Calculated properties

r2SCAN+rVV10 gives trisilylamine adsorbed on bare Ru(0001) (coverage 0.99 per nm², reacted: split into Si3NH6 (on Ru) and 3 × H (on Ru), 3 Si-H bonds opened) a dispersion component of the adsorption energy from the nonlocal correlation functional of -0.91 eV.

PBE0-D3(BJ) on r2SCAN+rVV10 geometries gives the reaction Si-C + H2 → Si-H + H-C of one molecule with one Si-C bond in carbon-bridged OSG (SiCOH) with bridging CH2:O = 1:3 (model Si32C16O48H32) (for one 1.87 Å Si–C bond selected for low product energy, attacked Si coordinated by 2 O and 2 C, leaving C by 2 H and 2 Si, at 107°, 111° and 116° to the breaking bond) (remark: not checked against measurements; the glass is a bond-switching model) an E(pre-reaction complex) − E(empty glass) − E(free molecule) of -0.15 eV.

PBEsol predicts that a cobalt dopant on an aluminum site in cubic intermetallic RhAl (space group Pm-3m) has a μ_Co of the defect atom (local, > 0 if aligned with the cell moment) of 1.72 μB.

r2SCAN+rVV10 gives one Bi atom on free-standing monolayer 1H-WSe2 with two neighbouring Se vacancies in the upper face (where it lands from above) (remark: this method missed its lab check) a z − z_mid, with z_mid the mid-plane of the sheet of 2.13 Å.

HSE06 predicts that the F_O defect in a-In-Ga-Zn-O with a cation ratio of In:Ga:Zn = 1:1:2 (original O-site coordination: 1 Ga + 2 Zn at 1.82, 1.96 and 1.97 Å, respectively) (remark: a learned potential made the glass; not checked against measurements; one site in one model) has a (-1/+1) thermodynamic transition level below the conduction band edge of -0.98 eV.

CCSD(T)//ωB97X-D3(BJ) gives dissociative electron attachment to gas-phase ZrF4 yielding ZrF3⁻ + F (remark: not checked against measurements) a 0 K thermochemical threshold energy of 5.63 eV.

HSE06 (relaxed in HSE06) predicts that Cl on O's site in amorphous In-Ga-Zn oxide (In:Ga:Zn = 1:2:1) (Fermi level at the conduction band minimum, against ½Cl2 and ½O2) (remark: a learned potential made the glass; not checked against measurements) has a σ(E_f) over sites, q = +1 of 0.54 eV.

rev-vdW-DF2 gives HF adsorbed on Ir(211) with an F precoverage of 14.6 nm⁻² (periodic surface cell of 1.09 square nanometres) (remark: an adsorbed state may be short-lived; the layer has a lower arrangement that the search missed) a Bader charge on the adsorbate (net) of 0.00 e, a change in work function due to adsorption of 0.35 eV and a highest adsorbate normal-mode frequency (harmonic approximation) of 3751 cm-1.

r2SCAN+rVV10 gives a short-circuited WN(0001)/GaN(0001)/WN(0001) capacitor with a wurtzite film and W-terminated electrodes (8 cation planes thick, NiAs-type WN strained to fit the film, single domain, at the interface that the polarization points toward) (remark: not checked against measurements; an interface reacted; the film reconstructed here) an area-normalised count of contacts from film nitrogen to electrode tungsten of 34.2 per nm², a min. contact length (film N to electrode W) of 2.09 Å, an average N(film)–W(electrode) bond length of 2.09 Å, an area-normalised count of contacts from film gallium to electrode tungsten of 26.6 per nm², a min. contact length (film Ga to electrode W) of 2.68 Å and an average Ga(film)–W(electrode) bond length of 2.85 Å.

ωB97M-V//r2SCAN+rVV10 gives the reaction C-H* + Hf(NMe2)4 → C-Hf(NMe2)3* + HNMe2 (ligand exchange on a hydrogen-ended surface) on diamond(111), with one H on each top C atom (0.88 nm² simulation cell) (remark: not checked against measurements) a reaction energy ΔE, separated reactants → separated products of 0.97 eV and a reaction energy at the most stable site found, from separated reactants to separated products of 0.87 eV.

r2SCAN+rVV10 predicts that the reaction HfCp(NMe2)3 → Hf(C5H5)(NMe2)2* + NMe2* (HfCp(NMe2)3 = (cyclopentadienyl)tris(dimethylamido)hafnium) on bare C54 TiSi2(001) surface (1.57 nm² periodic slab model) (remark: this method missed its lab check on barriers; a higher saddle may lie on the way; other bonds change too; the slab has a lower form) has a transition-state energy referenced to the reactants at infinite separation of -2.30 eV and a largest local barrier along the path, from an on-path minimum of 0.09 eV.

r2SCAN on HSE06 geometries predicts that interstitial N next to interstitial N in 4H-SiC (space group P63mc) (4H polytype, charge -1, spin 1/2, about C1 symmetry, nucleus: Si with 4 C at 1.90 to 1.99 Å and 1 N at 1.97 Å, 1.97 Å from the atom with the most spin) (remark: this charge is never the stable one; the isotropic part lacks core polarization) has an A_iso(²⁹Si) of 17.3 MHz and a ²⁹Si anisotropic hyperfine parameter b (with A∥ = a + 2b) of -2.17 MHz.